{"formula": "orthorhombic HfNi", "sg": "No. 62", "xc": "r²SCAN, from the Fermi surface", "mean plasma frequency [eV]": 3.31}